Computed values

Crystal	Method	ΔS_rxn at 298 K and 1 bar [J/(mol K)]	ΔZPE_rxn [kJ/mol]
gas-phase ligand exchange between GeCl4 and Zn(C2H5)2 to form GeCl3CH2CH3 and Zn(C2H5)Cl	ωB97X-D3(BJ)	9.6	4.3
protolytic elimination of H2 from AlH(CH3)2 + HI to form Al(CH3)2I in the gas phase	ωB97X-D3(BJ)	-25.3	-1.1
gas-phase protolysis Hf(N(CH3)2)4 + HCl → Hf(N(CH3)2)3Cl + HN(CH3)2	ωB97X-D3(BJ)	16.7	17.7
gas-phase ligand exchange between NbF5 and SiCl4 to form NbClF4 and SiCl3F	ωB97X-D3(BJ)	19.2	1.0